compound; case; theory; remark; result
Y + Hf system (two neutral atoms in free space); lowest state found, E(AB) − E(A) − E(B); scalar-relativistic ωB97M-V; "not checked against measurements; lacks spin-orbit coupling, which matters here"; "interaction potential at an internuclear distance of 1.1 Å 141.1 eV; interaction potential at an internuclear distance of 1.2 Å 91.23 eV; interaction potential at an internuclear distance of 1.3 Å 59.51 eV; interaction potential at an internuclear distance of 1.4 Å 38.75 eV; interaction potential at an internuclear distance of 1.5 Å 25.08 eV; interaction potential at an internuclear distance of 1.6 Å 15.95 eV"
CH₃OH on Si-terminated h-MoSi₂(101̄1); -; r²SCAN+rVV10//rev-vdW-DF2; the same calculation in rev-vdW-DF2 missed its lab check; "chemisorption or physisorption energy (negative if bound) -0.73 eV; formation energy (gas-phase references: CH₄, H₂O, H₂) 0.55 eV"
HfO₂ (amorphous, bare surface); inhibitor layer of butanethiol (bound by BuSH → C4H9S* + H*), 1.19 nm² surface unit cell; HSE06-D3(BJ)//r²SCAN+rVV10; "r2SCAN+rVV10 missed its lab check on layers' densities and losses; one more molecule would fit; one patch of a glass that a learned potential made"; "differential reaction energy per molecule between coverages of 0 and 0.8 nm⁻² -2.47 eV; differential reaction energy per molecule between coverages of 0.8 and 1.7 nm⁻² -2.00 eV"
vapor-phase ligand metathesis of ZnCl₂ with BH₃ giving ZnHCl and BH₂Cl; -; ωB97X-D3(BJ); -; "298 K reaction entropy at 1 bar 16.6 J/(mol K); ΣZPE(products) − ΣZPE(reactants) 0.1 kJ mol⁻¹"